Formula & Symmetry & Method & Remark & Result \\
\hline
Y-Bi compound Y5Bi & Cmmm & r²SCAN & - & unscreened free-carrier plasma energy ħω_p 2.56 eV; smallest principal value of unscreened ħω_p 2.37 eV; lowest-energy plasmon 12.88 eV; plasmonic quality factor −ε_1/ε_2 at 633 nm 0.10; percentage of solar radiation absorbed by an opaque slab 45 %; daylight transmittance of a 10 nm film 33 % \\
TbScGe2O7 & C2 & r²SCAN & - & first-neighbor distance r(Ge–O) 1.74 angstrom; first-neighbor distance r(Sc–O) 2.08 angstrom; first-neighbor distance r(Tb–O) 2.23 angstrom \\
Ba4YSn3O12 (barium yttrium tin oxide) & Im-3m & r²SCAN & - & N(E_F) with SOC 0.38 per eV per atom \\
Rb5AuO2Se & P4/mmm & HSE06 & - & calculated direct band gap 2.51 eV; calculated E_g (with SOC) 2.30 eV; calculated minimum direct band gap with spin-orbit coupling 2.46 eV \\
AcBiOSe2 & P4/nmm & r2SCAN+rVV10 & - & valence-band separation E_v1 − E_v2 0.00 eV \\
Rb3ScPu2S6 (rubidium scandium plutonium sulfide) & C2/m & r2SCAN+rVV10 & - & electron effective mass along the b axis 14 m0 \\
Ti-Nb-Mo compound Ti2Nb2Mo3 & C2/m & r²SCAN & metallic, and in good metals electrons carry most of the heat & B/G 3.27; P-wave velocity V_P 5.70 km/s; shear sound velocity 2.66 km/s; average sound velocity 2.99 km/s; Θ_D 350 K; κ_L,min 0.95 W/mK \\
Y3Si3O10F & P21/c & r2SCAN+SOC & - & valence-band spin splitting 0.00 meV; spin-splitting parameter α of the valence band 0.00 eV Å; conduction-band spin splitting 0.00 meV; coefficient α of the linear-in-k spin splitting in the conduction band 0.00 eV Å \\
Mg-Co-Ga compound Mg2Co2Ga & Immm & r²SCAN & - & Mg-site V_zz 1.21 ×10²¹ V/m²; quadrupole asymmetry parameter for magnesium 0.82; Mg quadrupolar coupling magnitude 5.85 MHz; maximum magnesium nuclear quadrupole resonance (NQR) frequency 1.59 MHz; Co-site V_zz -3.04 ×10²¹ V/m²; quadrupole asymmetry parameter for cobalt 0.53 \\
Na14Cd2O9 (sodium cadmium oxide) & P-3 & r²SCAN & - & mean Bader charge on sodium atoms 0.83 e; mean Bader charge on cadmium atoms 0.98 e; mean Bader charge on oxygen atoms -1.51 e \\
Li2Au & Pnma & r²SCAN & - & plasma energy 4.88 eV; rms band velocity at the Fermi level 6.85 ×10⁵ m/s; bulk resistivity × electron mean free path 15.1 ×10⁻¹⁶ Ω m²; smallest intraband plasma frequency 4.32 eV; Drude plasma energy (maximum over directions) 5.67 eV; resistivity × MFP along the best axis 11.8 ×10⁻¹⁶ Ω m² \\
RbSbClF3 & P-1 & r²SCAN & - & formation energy from the elements -2.44 eV per atom \\
Rh3ZnAl2 & P4/mmm & r²SCAN & - & interband ε_2 at 0.5 eV 31; interband ε_2 at 0.75 eV 21; interband ε_2 at 1 eV 18; interband ε_2 at 1.25 eV 18; interband ε_2 at 1.5 eV 18; interband ε_2 at 2 eV 17 \\
NiSc6Br10 & P-1 & r2SCAN+rVV10 shifted to the HSE06 gap & - & refractive index (589 nm, 57° from c) 1.86; principal refractive index at 589 nm (21° from a) 1.94; index of refraction at 27° to the b-axis for a wavelength of 589 nm 2.15 \\
C14H13N2O6V & P-1 & r2SCAN+rVV10 & - & electron DOS mass m_de 13 m0; 300 K effective density of conduction-band states N_C 1.2e+21 per cm³; splitting between the lowest and second-lowest conduction bands 0.02 eV; hole effective mass m_h* 2.7 m0; m_h* (DOS) 4.6 m0; N_V (300 K) 2.5e+20 per cm³ \\
Na2LuMoO4(PO4) & Ibca & r²SCAN & - & energy above hull (E_hull) 19 meV atom⁻¹; crystal binding energy relative to isolated atoms 5.63 eV per atom; density 4.35 g/cc \\
Nb2Co3Pt2 & C2/m & r²SCAN & - & niobium 4d occupation number per atom 4.3; barycentre of the filled part of the Nb 4d band referenced to the Fermi energy -3.10 eV; cobalt 3d occupation number per atom 7.8; barycentre of the filled part of the Co 3d band referenced to the Fermi energy -2.20 eV; platinum 5d occupation number per atom 8.9; barycentre of the filled part of the Pt 5d band referenced to the Fermi energy -4.05 eV \\
CaAuAs & P63/mmc & r²SCAN & - & gold 5d occupation number per atom 9.6; barycentre of the filled part of the Au 5d band referenced to the Fermi energy -5.58 eV; arsenic 4s occupation number per atom 1.8; barycentre of the filled part of the As 4s band referenced to the Fermi energy -11.85 eV; arsenic 4p occupation number per atom 4.5; barycentre of the filled part of the As 4p band referenced to the Fermi energy -3.68 eV \\
MnC12N4H8Se2Cl2 & P-1 & r2SCAN+rVV10 & - & m_e* 8.70 m0 \\
RaZn2As2 (radium zinc arsenide) & I4/mmm & r2SCAN+SOC & - & r2SCAN band gap with spin-orbit coupling 0.07 eV \\
Mn-Fe-Ni compound MnFe2Ni9 & P4/mmm & r²SCAN & - & first-neighbor distance r(Fe–Ni) 2.46 angstrom; shortest Ni–Ni bond length 2.48 angstrom; first-neighbor distance r(Mn–Ni) 2.49 angstrom \\
CaPd4P2 (calcium palladium phosphide) & P42/mnm & r²SCAN & - & density of states at the Fermi level 0.53 per eV per atom \\
NaGdPd2F8 (sodium gadolinium palladium fluoride) & I422 & r²SCAN & - & electron eff. mass (ab plane) 3.1 m0; electron effective mass along c 1.1 m0 \\
Fr2ZrTe3 & Cmcm & r2SCAN+rVV10 & - & formation energy from the elements -1.23 eV per atom \\
W-Cr compound WCr & Pm-3m & r²SCAN & - & magnetization M 0.03 μ_B/atom \\
V-W-Ru compound V4WRu3 & Pmmm & r²SCAN & - & local magnetic moment on W -0.15 Bohr magnetons \\
Ta-Ni-In compound TaNi14In & P4/mmm & r²SCAN & - & N(E_F) with SOC 1.00 per eV per atom \\
Cu3GeS4 & I-42m & r²SCAN & - & wavelength at the reflectance minimum 460 nm; dip reflectance 18 % \\
C16H13N3 & P-1 & r2SCAN+rVV10 & - & electron DOS mass m_de 10 m0; 300 K effective density of conduction-band states N_C 8.5e+20 per cm³; splitting between the lowest and second-lowest conduction bands 0.00 eV; hole effective mass m_h* 25 m0; m_h* (DOS) 17 m0; N_V (300 K) 1.7e+21 per cm³ \\
BaMgGaGe2 (barium magnesium gallium germanide) & I-4m2 & r²SCAN & - & PDOS(E_F) of barium 5d orbitals per eV per atom of Ba 0.35; PDOS(E_F) of gallium 4s orbitals per eV per atom of Ga 0.099; PDOS(E_F) of gallium 4p orbitals per eV per atom of Ga 0.25; PDOS(E_F) of germanium 4s orbitals per eV per atom of Ge 0.068; PDOS(E_F) of germanium 4p orbitals per eV per atom of Ge 0.52 \\
In-Sn-Bi compound In5Sn4Bi2 & C2/m & r²SCAN & - & mean Bader charge on indium atoms 0.09 e; mean Bader charge on tin atoms -0.02 e; mean Bader charge on bismuth atoms -0.18 e \\
Na2LaYO4 (sodium lanthanum yttrium oxide) & P2/m & r²SCAN & - & m_e* 0.73 m0 \\